First-principles data

a-InGaO (In:Ga = 1:1), O atom (bonded to 3 In; 3.11 Å from the defect) at an O vacancy holding one H (charge +1; as H on metal; the missing O was bonded to 2 In and 2 Ga; nearest metals Ga at 2.1 Å, In at 2.2 Å, Ga at 2.4 Å, In at 2.9 Å and In at 3.4 Å) by HSE06 on r²SCAN geometries (remark: such values missed their lab check; a learned potential made the glass; the structure isn't a minimum in HSE06) => ¹⁷O C_Q 4.59 MHz
amorphous oxide with a metal composition of In:Ga:Zn = 1:2:1, O atom (bonded to 2 Ga and 2 Zn at 1.86 to 2.17 Å), melt-quench model no. 7, without defects by LAK on r²SCAN geometries (remark: such values missed their lab check; a learned potential made the glass; the sign means little, as η is near 1) => ¹⁷O C_Q 0.99 MHz
a-GaZnO (Ga:Zn = 5:1), O atom (bonded to 3 Ga; to 3 Ga and 1 Zn without the defect; 2.09 Å from the defect) at an O vacancy (charge +2; the missing O was bonded to 3 Ga; nearest metals Ga at 1.8 Å, Ga at 2.4 Å, Ga at 2.6 Å, Ga at 2.9 Å and Ga at 3.3 Å) by r²SCAN (remark: such values missed their lab check; a learned potential made the glass; includes a lasting rearrangement of the glass) => ¹⁷O C_Q 6.08 MHz, EFG tensor asymmetry 0.37
amorphous oxide with a metal composition of In:Ga:Zn = 2:3:1, O atom (bonded to 2 In, 1 Ga and 1 Zn at 1.97 to 2.41 Å), melt-quench model no. 4, without defects by LAK on r²SCAN geometries (remark: such values missed their lab check; a learned potential made the glass) => ¹⁷O C_Q 5.19 MHz
a-InZnO (In:Zn = 1:2), O atom (bonded to 1 In and 3 Zn; 3.88 Å from the defect) at two interstitial H from a split H2 (charge 0; as one H on metal and a hydroxyl; the metals nearest to either H are Zn at 1.6 Å, Zn at 2.4 Å, Zn at 2.4 Å, Zn at 2.5 Å and In at 2.6 Å) by r²SCAN (remark: such values missed their lab check; a learned potential made the glass) => ¹⁷O C_Q -2.95 MHz, EFG tensor asymmetry 0.63
amorphous In-Ga-Zn oxide (In:Ga:Zn = 1:3:6), O atom (bonded to 2 Ga and 2 Zn at 1.91 to 2.19 Å), defect-free, quenched sample 5 by r²SCAN with semicore states (remark: such values missed their lab check; a learned potential made the glass) => ¹⁷O C_Q 3.64 MHz
amorphous Ga2O3 (a-Ga2O3), O atom (bonded to 3 Ga at 1.86 to 1.93 Å) (the 2nd highest in coupling of 3 such), melt-quench model no. 5, without defects by LAK on r²SCAN geometries (remark: such values missed their lab check; a learned potential made the glass) => ¹⁷O C_Q 5.03 MHz
a-InZnO (In:Zn = 1:3), O atom (bonded to 1 In and 2 Zn at 1.94 to 2.09 Å), melt-quench model no. 7, without defects by r²SCAN with semicore states (remark: such values missed their lab check; a learned potential made the glass) => ¹⁷O C_Q -4.70 MHz
amorphous oxide with a metal composition of In:Ga:Zn = 1:1:2, O atom (bonded to 2 In and 2 Zn; 3.64 Å from the defect) at interstitial H (charge -1; as a hydroxyl; nearest metals Zn at 2.4 Å, In at 2.6 Å, In at 2.7 Å, Ga at 2.9 Å and Zn at 2.9 Å) by r²SCAN (remark: such values missed their lab check; a learned potential made the glass; it may ionize in a larger cell; metals trap two of the electrons, and in HSE06 such forms are almost never as stable as charge +1; includes a lasting rearrangement of the glass; the sign means little, as η is near 1) => ¹⁷O C_Q 1.48 MHz, EFG tensor asymmetry 0.98
amorphous oxide with a metal composition of In:Ga:Zn = 3:2:1, O atom (bonded to 2 In and 2 Ga at 2.00 to 2.28 Å), melt-quench model no. 8, without defects by LAK on r²SCAN geometries (remark: such values missed their lab check; a learned potential made the glass) => ¹⁷O C_Q -2.43 MHz
a-InGaO (In:Ga = 1:5), O atom (bonded to 3 Ga; 3.77 Å from the defect) at an O vacancy holding one H (charge +1; as H on metal; the missing O was bonded to 3 Ga; nearest metals Ga at 1.9 Å, Ga at 2.2 Å, Ga at 2.5 Å, Ga at 3.4 Å and Ga at 3.4 Å) by HSE06 on r²SCAN geometries (remark: such values missed their lab check; a learned potential made the glass; includes a lasting rearrangement of the glass) => ¹⁷O C_Q 5.59 MHz
amorphous oxide with a metal composition of In:Ga:Zn = 1:3:2, O atom (bonded to 1 In, 1 Ga and 2 Zn; 2.91 Å from the defect) at an O vacancy (charge +2; the missing O was bonded to 1 In, 2 Ga and 1 Zn; nearest metals In at 2.1 Å, Zn at 2.3 Å, Ga at 2.4 Å, Ga at 2.4 Å and In at 2.8 Å) by r²SCAN (remark: such values missed their lab check; a learned potential made the glass) => ¹⁷O C_Q 2.37 MHz, EFG tensor asymmetry 0.61
amorphous In-Ga-Zn oxide (In:Ga:Zn = 3:1:1), O atom (bonded to 3 In and 1 Zn; 3.03 Å from the defect) at an O vacancy holding two H (charge 0; as two H on metals; the missing O was bonded to 3 In and 1 Zn; nearest metals In at 2.1 Å, In at 2.1 Å, Zn at 2.3 Å, In at 2.5 Å and Zn at 2.9 Å) by HSE06 on r²SCAN geometries (remark: such values missed their lab check; a learned potential made the glass) => ¹⁷O C_Q 2.66 MHz
a-GaZnO (Ga:Zn = 1:1), O atom (bonded to 1 Ga and 2 Zn; 3.23 Å from the defect) at an O vacancy holding one H (charge +1; as H on metal; the missing O was bonded to 2 Ga and 1 Zn; nearest metals Ga at 1.8 Å, Ga at 2.7 Å, Zn at 3.0 Å, Zn at 3.5 Å and Ga at 3.6 Å) by LAK on r²SCAN geometries (remark: such values missed their lab check; a learned potential made the glass) => ¹⁷O C_Q 4.55 MHz
a-InZnO (In:Zn = 1:5), O atom (bonded to 1 In and 3 Zn at 1.94 to 2.15 Å), melt-quench model no. 4, without defects by LAK on r²SCAN geometries (remark: such values missed their lab check; a learned potential made the glass) => ¹⁷O C_Q -3.24 MHz
amorphous oxide with a metal composition of In:Ga:Zn = 4:1:1, O atom (bonded to 1 In and 2 Ga; 2.60 Å from the defect) at interstitial H (charge +1; as a hydroxyl; nearest metals Ga at 2.7 Å, Ga at 2.7 Å, In at 2.8 Å, In at 2.8 Å and In at 3.0 Å) by LAK on r²SCAN geometries (remark: such values missed their lab check; a learned potential made the glass) => ¹⁷O C_Q 5.46 MHz
a-InZnO (In:Zn = 5:1), O atom (bonded to 4 In; 3.00 Å from the defect) at interstitial H (charge -1; as H on metal; nearest metals In at 1.9 Å, In at 1.9 Å, In at 3.1 Å, In at 3.3 Å and Zn at 3.4 Å) by LAK on r²SCAN geometries (remark: such values missed their lab check; a learned potential made the glass; usually not the lowest form at this charge) => ¹⁷O C_Q 1.85 MHz
amorphous oxide with a metal composition of In:Ga:Zn = 1:4:1, O atom (bonded to 2 Ga and 2 Zn; 2.60 Å from the defect) at interstitial H (charge -1; as H on metal; nearest metals Ga at 1.6 Å, Zn at 1.8 Å, Ga at 2.8 Å, Ga at 2.9 Å and Ga at 3.0 Å) by r²SCAN (remark: such values missed their lab check; a learned potential made the glass; usually not the lowest form at this charge) => ¹⁷O C_Q 3.92 MHz, EFG tensor asymmetry 0.27
a-InZnO (In:Zn = 2:1), O atom (bonded to 2 In and 2 Zn; 3.52 Å from the defect) at an O vacancy holding one H (charge +1; as H on metal; the missing O was bonded to 3 In and 1 Zn; nearest metals In at 2.0 Å, Zn at 2.2 Å, In at 2.2 Å, In at 2.7 Å and Zn at 3.3 Å) by HSE06 on r²SCAN geometries (remark: such values missed their lab check; a learned potential made the glass) => ¹⁷O C_Q 0.66 MHz
a-InGaO (In:Ga = 1:2), O atom (bonded to 2 In and 1 Ga; to 1 In and 2 Ga without the defect; 1.75 Å from the defect) at an O vacancy (charge +2; the missing O was bonded to 1 In and 2 Ga; nearest metals In at 2.1 Å, Ga at 2.2 Å, Ga at 2.4 Å, Ga at 3.0 Å and Ga at 3.7 Å) by HSE06 on r²SCAN geometries (remark: such values missed their lab check; a learned potential made the glass; includes a lasting rearrangement of the glass) => ¹⁷O C_Q 5.40 MHz
a-InGaO (In:Ga = 2:1), O atom (bonded to 2 In and 2 Ga at 1.88 to 2.31 Å), melt-quench model no. 8, without defects by r²SCAN with semicore states (remark: such values missed their lab check; a learned potential made the glass) => ¹⁷O C_Q 2.90 MHz
amorphous In-Zn oxide (In:Zn = 1:1), O atom (bonded to 2 In and 2 Zn; 3.10 Å from the defect) at an O vacancy (charge 0; the missing O was bonded to 1 In and 2 Zn; nearest metals Zn at 1.4 Å, Zn at 1.7 Å, In at 1.9 Å, Zn at 3.4 Å and Zn at 3.5 Å) by r²SCAN (remark: such values missed their lab check; a learned potential made the glass) => ¹⁷O C_Q 1.78 MHz, EFG tensor asymmetry 0.81
a-InGaO (In:Ga = 3:1), O atom (bonded to 2 In and 1 Ga at 1.87 to 2.11 Å), melt-quench model no. 6, without defects by LAK on r²SCAN geometries (remark: such values missed their lab check; a learned potential made the glass) => ¹⁷O C_Q 3.12 MHz
amorphous Ga-Zn oxide (Ga:Zn = 2:1), O atom (bonded to 2 Ga and 1 Zn; 2.33 Å from the defect) at an O vacancy (charge +2; the missing O was bonded to 3 Ga; nearest metals Ga at 1.7 Å, Ga at 1.9 Å, Ga at 2.5 Å, Ga at 3.3 Å and Zn at 3.3 Å) by r²SCAN (remark: such values missed their lab check; a learned potential made the glass; includes a lasting rearrangement of the glass) => ¹⁷O C_Q -4.29 MHz, EFG tensor asymmetry 0.84